Computed values

Compound  Symmetry  System  Method  Remark  Result
SiSe  C2  -  DFT-HSE06  -  calculated layer band gap 0.94 eV
C7H6NNaO3S2  P212121, orthorhombic  -  DFT-HSE06  -  calculated layer band gap 3.53 eV
LiAuBr4  P21/c, monoclinic  -  DFT-HSE06  -  calculated layer band gap 2.26 eV
Li2PdBr6  P-31m, trigonal  -  DFT-HSE06  -  calculated layer band gap 2.21 eV
Nb3SeBr6Cl  P3m1, trigonal  -  r2SCAN+rVV10  -  calculated layer band gap 0.98 eV
AlPoI  P21/c, monoclinic  -  r2SCAN+rVV10  -  calculated layer band gap 2.90 eV; calculated layer band gap with spin-orbit coupling 2.30 eV
Li2MoBr6  R-3, rhombohedral  -  DFT-HSE06  -  calculated layer band gap 1.19 eV
AlS  R-3m  -  DFT-HSE06  -  calculated layer band gap 2.88 eV
BiSb7Te12  C2/m, monoclinic  -  r2SCAN+rVV10  -  calculated layer band gap 0.94 eV; calculated layer band gap with spin-orbit coupling 0.48 eV
Nb3TeCl7  P-3m1, trigonal  -  DFT-HSE06  -  calculated layer band gap 1.67 eV
BaFe2Cl8  C2/c, monoclinic  -  DFT-HSE06  -  calculated layer band gap 3.78 eV
Ca3MnCl8  R-3m, rhombohedral  -  r2SCAN+U+rVV10  -  calculated layer band gap 4.75 eV; calculated layer least direct gap 4.75 eV
TlAcI  R-3m, rhombohedral  -  r2SCAN+rVV10  -  calculated layer band gap 0.67 eV; calculated layer least direct gap 0.73 eV; calculated layer band gap with spin-orbit coupling 0.54 eV
C14H14CoN8O2  P21/c, monoclinic  -  DFT-HSE06  -  calculated layer band gap 2.78 eV
Dy2S2IBr  Pmm2, orthorhombic  -  DFT-HSE06  4f levels left out  calculated layer band gap 3.71 eV
ScGeTe3  P21/m, monoclinic  -  r2SCAN+rVV10  -  calculated layer band gap 0.00 eV
YBiOSe2  P4/nmm  -  DFT-HSE06  -  calculated layer band gap 1.29 eV
Co3Ta4Se12  P-1  -  DFT-HSE06  -  calculated layer band gap 0.52 eV
Ge2O3(SO4)  Pmn21, orthorhombic  -  DFT-HSE06  -  calculated layer band gap 5.53 eV
GeAt2  P-3m1, trigonal  -  DFT-HSE06  -  calculated layer band gap 2.12 eV
arsenic trioxide (As2O3)  P21, monoclinic  layer: kind 1 of 2  DFT-HSE06  -  calculated layer band gap 5.04 eV
antimony arsenide (SbAs)  R-3m, rhombohedral  -  DFT-HSE06  -  calculated layer band gap 2.04 eV
GdPSe2S2  P-1, triclinic  -  r2SCAN+rVV10  -  calculated layer band gap 2.36 eV; calculated layer least direct gap 2.36 eV
C12H8CdN10S2  Aea2, orthorhombic  -  DFT-HSE06  -  calculated layer band gap 3.19 eV